Calculated properties

When a Si dangling bond back-bonded to three O atoms near the SiO2/Si(001) interface (3.1 Å into the amorphous SiO2 from interface 1, total charge 0, reaction: Si-H + H2O → Si-OH + H2) is calculated with DFT (r2SCAN) (remark: one path at one site in one model; not checked against measurements), the initial state (IS) energy with the noninteracting neutral passivated defect and H2O gas molecule as the reference is -0.44 eV, the energy of the transition state with respect to a lone neutral passivated site and a free H2O molecule is 1.25 eV and the FS energy vs. lone neutral passivated center and H2O(g) is -1.17 eV.
We ran r2SCAN+rVV10 on an As dangling bond backed by two Ga and one As, near the Al2O3/As-terminated GaAs(001) interface (1.6 Å into the GaAs from interface 2, the lower As-terminated (001) face of GaAs against Al2O3, total charge 0, reaction: As-H + H2O → As-OH + H2) (remark: one path at one site in one model; an end point may not be fully relaxed; the path dips below its start; not checked against measurements) and found that its initial state (IS) energy with the noninteracting neutral passivated defect and H2O gas molecule as the reference is -0.81 eV.